Simulation summary

| formula | space group | system | functional | remark | result |
|---|---|---|---|---|---|
| methylated amorphous SiO2 (a model of SiOCH), with 2.8 Si-CH3 and 1.4 OH per nm² | - | H2O adsorbed on a full inhibitor layer of acetic acid (bound by AcOH + OH* → C2H3O2* + H2O; 0.7 per nm²), 1.45 nm² cell | transition-state theory on rev-vdW-DF2//r²SCAN+rVV10 | r2SCAN+rVV10 missed its lab check on layers' densities and losses; one patch of a glass that a learned potential made; the slab may have a lower form | E_a(molecular desorption, 250 °C) in the Arrhenius rate law 0.36 eV; base-10 logarithm of the rate constant for desorption of the intact molecule in s⁻¹ at 150 °C 10.8; base-10 logarithm of the rate constant for desorption of the intact molecule in s⁻¹ at 250 °C 11.7; base-10 logarithm of the rate constant for desorption of the intact molecule in s⁻¹ at 350 °C 12.2; base-10 logarithm of the rate constant for desorption of the intact molecule in s⁻¹ at 450 °C 12.6 |
| wurtzite Al0.67Sc0.33N with La on 8.33% of the cation sites | - | (0001) film at +2% biaxial strain, one quasi-random Al28Sc16La4N48 cell | DFT (PBEsol) | not checked against measurements | cell parameter a 3.400 Å; c-axis lattice parameter 4.939 Å |
| organosilicate glass (SiCOH) with two methyl groups to three Si (modelled as Si27C18O45H54) | - | one triplet O2 molecule, at one cell's bottleneck, centred 1.84 Å from the nearest atom of the undisturbed glass, closest contact O to H 2.23 Å | r²SCAN on r²SCAN+rVV10 geometries | not checked against measurements; the glass is a bond-switching model; the search can miss sites where the gas takes an electron or reacts | percolation barrier for permeation through the glass, measured from the free gas 0.51 eV; E_a for diffusion (highest transition state on the easiest route through the glass vs. the most stable site) 0.55 eV |
| hydroxylated ZrO₂(-111) in the monoclinic phase, with 4.5 bridging OH/nm² | - | reaction Zr(NMe2)4 → Zr(NMe2)3* + NMe2* (Zr(NMe2)4 = tetrakis(dimethylamido)zirconium) at a full inhibitor layer of (dimethylamino)trimethylsilane (bound by SiMe3(NMe2) + H* → SiC3H9* + C2H7N; 3.0 per nm²), at a gas pressure of 10 Pa, in a 1.33 nm² simulation cell | transition-state theory on rev-vdW-DF2//r²SCAN+rVV10 | not checked against measurements; a higher saddle may lie on the way; from a constrained structure, not a true saddle; other bonds change too; with estimated vibrations | log10 of the net rate per site in s⁻¹ at 150 °C, for this reaction in the absence of competing ones -46.7; log10 of the net rate per site in s⁻¹ at 250 °C, for this reaction in the absence of competing ones -39.4; log10 of the net rate per site in s⁻¹ at 350 °C, for this reaction in the absence of competing ones -34.4 |
| (111)-oriented rhodium with a clean surface | - | etch step CHF3(g) → CHF2 (on 1 Rh) + F (on 1 Rh) (CHF3 breaking its C-F bond), simulation cell with a 0.99 nm² cross-section parallel to the surface | transition-state theory on r²SCAN+rVV10 | not checked against measurements; a lower path may exist; r2SCAN+rVV10's magnetism here may be an artefact | lg(r/s⁻¹) per free surface site at 25 °C, starting from the gas at a pressure of 1 Torr -23.5; lg(r/s⁻¹) per free surface site at 250 °C, starting from the gas at a pressure of 1 Torr -11.9; lg(r/s⁻¹) per free surface site at 600 °C, starting from the gas at a pressure of 1 Torr -5.4; log10 of the rate constant (s⁻¹) from the adsorbed state at 25 °C -17.9; log10 of the rate constant (s⁻¹) from the adsorbed state at 250 °C -4.5; log10 of the rate constant (s⁻¹) from the adsorbed state at 600 °C 2.7 |
| low-density a-InGaZnO₄ (ρ = 5.24 g/cm³) | - | O atom (bonded to 2 In, 1 Ga and 1 Zn; 2.84 Å from the defect) at an O vacancy holding two H (charge 0; as two H on metals; the missing O was bonded to 2 Ga and 1 Zn; nearest metals Ga at 1.9 Å, Zn at 2.1 Å, Ga at 2.2 Å, In at 3.4 Å and Ga at 3.7 Å) | LAK on r²SCAN geometries | such values missed their lab check; a learned potential made the glass | ¹⁷O quadrupolar coupling constant C_Q -1.82 MHz |
| gas-phase dissociative ionization e⁻ + GaH3(SMe2) → GaH3⁺ (as loosely held pieces) + Me2S + 2 e⁻ | - | - | B2GP-PLYP-D3(BJ)//ωB97X-D3(BJ) | not checked against measurements | thermochemical threshold at 0 K 10.90 eV |
| Ru | Fm-3m | Sn_Ru at the (111) CTB | PBEsol on r²SCAN geometries | not checked against measurements; the reference site may not be converged | ΔE_seg (site adjacent to the fault plane, nearest position, negative = segregation favored) 0.379 eV; E_seg at the most stable site near the fault, negative for binding -0.047 eV |
| CH₂CCHCCH₂(a) → CH₂CCHCCH(a) + H(a) on the Al-terminated (001) face of θ-CuAl₂ | - | - | optB88-vdW//rev-vdW-DF2 | not checked against measurements | reaction energy for separately adsorbed reactants and products 0.63 eV |
| gaseous NbF5(C2H4) | - | name: (ethylene)pentafluoroniobium | ωB97M-V//ωB97X-D3(BJ) | - | anion relaxation energy (E_relaxed − E_neutral geometry) -0.90 eV |
| In adatom on freestanding O-doped divacancy graphene with 4 O atoms substituted at the vacancy edge | - | - | HSE06+rVV10 on r²SCAN+rVV10 geometries | not checked against measurements | trans-sheet penetration energy barrier measured from the as-landed position 3.00 eV |
| reaction MoO(acac)2(OH)* → MoO(acac)2* + OH* on Mo(321) | - | acac: acetylacetonate | RPBE//rev-vdW-DF2 | - | activation energy (E_a) relative to the adsorbed reactant state 0.16 eV |
| gaseous Sn(hmds)2⁻ | - | doublet, anion of: bis(bis(trimethylsilyl)amido)tin | ωB97X-D3(BJ) | - | central atom–ligand distance d(Sn–N) 2.186 Å; θ(N–Sn–N) 97 deg |
| polar orthorhombic HfO₂ (space group 29) with a cation-site C fraction of 6.25% | - | zero stress, one Hf₃₀C₂O₆₄ special quasirandom structure (SQS) | HSE06 hybrid DFT | - | ⟨ε^S⟩, static relative permittivity 19.8; static dielectric tensor component ε_11 at fixed strain, with 1 along the long axis a 17.9; constant-strain static dielectric constant, b-axis component 20.0; static relative permittivity ε_r along the polar c-axis at constant strain 21.7 |
| interstitial C at the coincidence interface of Al-terminated θ-CuAl2(001) with two sheets of graphene | - | a single solute atom per 1.08 nm², 3:20 in-plane cell ratio, misoriented by 15°, graphene strained 3.5%/-0.4% | RPBE+D4 | the same calculation in r2SCAN missed its lab check; an idealized interface, with no sites tried inside the graphene | Rice-Wang strengthening potency per solute atom for solute remaining on graphene after fracture (negative for an embrittler) 5.00 eV |
| *C₂H₂ + *O → *CHC + *OH on Ir(211) | - | - | optB88-vdW//rev-vdW-DF2 | not checked against measurements | reaction energy for separately adsorbed reactants and products -0.02 eV |
| Ta(CH₃NCH₂)(a) → Ta(a) + CH₃NCH₂(a) on the Al₃Ta(110) surface terminated by Al | - | - | RPBE//rev-vdW-DF2 | this method puts whole depositions too far uphill | reaction energy for separately adsorbed reactants and products 1.18 eV |
| Al/Rh-terminated RhAl(110) with one Rh atom 4.3 Å below the surface replaced by Ge | - | - | r²SCAN+rVV10 on rescaled rev-vdW-DF2 geometries | the same calculation in rev-vdW-DF2 missed its lab check on pure metals | E_sub (Ge replacing Rh, solid Ge and Rh as references) 3.98 eV |
| amorphous Si₄₀C₄₄H₆₀ (SiC:H, [H] = 42 at.%) | - | one Ne atom, lowest-energy site in one cell, centered 2.13 Å from the nearest atom of the pristine glass, shortest contact Ne–H 2.15 Å | r²SCAN+rVV10 | not checked against measurements; the glass is a bond-switching model | energy of solution from the gas phase (negative if energetically favourable) -0.04 eV; ZPE correction to E_sol 0.02 eV |
| theta-Al₂O₃ | - | missing Al atom, charge +2, spin 3/2, on the Al site with 4 O at a mean 1.77 Å, about C1 symmetry, nucleus: O with 3 Al at 1.80 to 1.96 Å, 2.98 Å from the atom with the most spin | HSE06 hybrid DFT | a lower, rearranged state exists; the state is in doubt; the ground state is unsure | p contribution to the site's PAW-sphere spin magnetisation 0.430 electrons |
| wurtzite GaN doped with 16.7% B on the cation sites | - | (0001) layer biaxially strained by -3%, one Ga₄₀B₈N₄₈ quasirandom cell, no configurational averaging | r2SCAN meta-GGA | not checked against measurements | thickness coupling coefficient kt² 0.2 % |
| Al(111) with 0.9×10¹⁴ cm⁻² Br adsorbed on the terrace | - | etch step *AlBr2 + *Br → AlBr3(g) (the Al is an adatom, and takes Br from the terrace), simulation cell with a 1.10 nm² cross-section parallel to the surface | transition-state theory on RPBE//r²SCAN+rVV10 | not checked against measurements; the products lie above the transition state | log10 k_forward (s⁻¹) from the initial state, 25 °C 11.6; log10 k_forward (s⁻¹) from the initial state, 250 °C 12.0; log10 k_forward (s⁻¹) from the initial state, 600 °C 12.2 |
| MoOCl(ads) → MoO(ads) + Cl(ads) on Si-terminated Mo₅Si₃(110) | - | - | rev-vdW-DF2 | this method missed its lab check; no saddle, and the path may rise further | ΔE_max of the proposed path vs. adsorbed reactant 0.19 eV |
| gaseous Nb(NtBu)⁺ | - | triplet, cation of: (tert-butylimido)niobium | ωB97M-V//ωB97X-D3(BJ) | the singlet is spin-contaminated, so the true gap is probably about twice this | ΔE_elec(singlet − triplet) 0.35 eV |